DFT results

With PBEsol, we obtain for Zr3VC2P2 (P-3m1) a calculated band gap of 0.00 eV. Calculations on C4H7BrINTe2 (Cc) (+2% uniaxial strain along [001], other dimensions held) with HSE06 yield a ⟨dNN⟩ of 1.470 angstrom, a d_min(H–first shell) of 1.085 angstrom and a distance from H to its farthest first-shell neighbor of 1.095 angstrom. Calculations on CuIn3Sb2S2 (P-4m2) with SG4 yield an atomic volume of 26.9 A^3/atom. Calculations on Cs2RuCl5Br (I4mm) with MS-PBEl yield a N(E) within ~0.2 eV of EF of 0.553 states/eV per atom, a spin polarization around the Fermi energy of -100 % and a maximum local spin moment of 1.477 μB.